Compound & Space group & System & Theory & Result \\
\hline
rhombohedral KAg₂IrCl₆ & R-3 & - & r2SCAN+rVV10 & ab-plane effective electron mass 6.8 m0; electron mass parallel to the c-axis 6.5 m0 \\
cubic TiVIrAl & F-43m & - & DFT (r2SCAN) & absolute difference between majority- and minority-spin VBM energies 0.63 eV; opposite-spin conduction band edge above the CBM 0.22 eV \\
trigonal La₂SeS₂ & P-3m1 & - & r2SCAN+rVV10 & ⟨q_Bader⟩(La) 1.91 e; ⟨q_Bader⟩(Se) -1.32 e; ⟨q_Bader⟩(S) -1.25 e \\
rhombohedral CdIn₆Br₈ & R-3 & - & r2SCAN + SOC & band gap Eg including spin-orbit coupling (r2SCAN) 2.38 eV \\
santarosaite (CuB₂O₄) & - & - & DFT (r2SCAN) & K/G 1.67; longitudinal sound velocity 9.23 km/s; transverse sound velocity 5.32 km/s; Debye velocity 5.91 km/s; Debye characteristic temperature 851 K; minimum lattice thermal conductivity κ_min 2.6 W m⁻¹ K⁻¹ \\
SrSnB2S6 & R-3 & 119Sn Mössbauer spectrum & DFT (r2SCAN) & δIS (Sn, rel. to CaSnO₃ or SnO₂) 1.28 mm/s; ΔEQ(Sn) -0.01 mm/s; tin electric field gradient (Vzz) 0.074 ×10²¹ V/m²; tin electric field gradient (EFG) asymmetry parameter 0.00 \\
cubic Fr₂TlPdF₆ & Fm-3m & - & hybrid DFT (HSE06) & theoretical band gap 1.6 eV \\
monoclinic Sr₂AgIn & P2₁/m & - & DFT (r2SCAN) & spectral extent of optical hyperbolicity 0.00 eV; mean ε2 over 800–2500 nm (interband only, no Drude term) 32 \\
C10H8BCl2N2 & P-1 & - & hybrid DFT (HSE06) & theoretical Eg^dir 0.39 eV; theoretical electronic band gap Eg with SOC included 0.32 eV; theoretical direct band gap with SOC 0.39 eV \\
cubic Nb₃Al₂N & P4₁32 & - & DFT (r2SCAN) & reflectance at a wavelength of 450 nm 48 %; reflectance at a wavelength of 550 nm 51 %; reflectance at a wavelength of 633 nm 57 %; reflectance at a wavelength of 650 nm 57 % \\
monoclinic MgMn₂Pd₃ & P2/m & - & DFT (r2SCAN) & shortest Mg–Pd distance 2.71 Å; shortest Mn–Pd distance 2.71 Å \\
monoclinic Sr₆AuZn₂ & C2/m & - & DFT (r2SCAN) & DOS at EF 0.78 per eV per atom \\
tetragonal Ac₂CoFeO₆ & P4/mmm & - & r2SCAN+U shifted to the HSE06 gap & no(589 nm) 2.49; refractive index for 589 nm light polarised parallel to the c-axis 2.45 \\
orthorhombic Ge₂ON₂ & Cmc2₁ & - & DFT (r2SCAN) & shortest Ge–O distance 1.76 Å; shortest Ge–N distance 1.83 Å \\
tetragonal CaYMgZn & P4mm & - & DFT (r2SCAN) & elastic tensor component C11 61.3 GPa; elastic tensor component C12 26.2 GPa; elastic tensor component C13 35.5 GPa; elastic tensor component C33 40.8 GPa; elastic tensor component C44 36.7 GPa; elastic tensor component C66 33.7 GPa \\
rhombohedral NiIr & R-3m & - & DFT (r2SCAN) & cell volume per atom 13 Å3/atom \\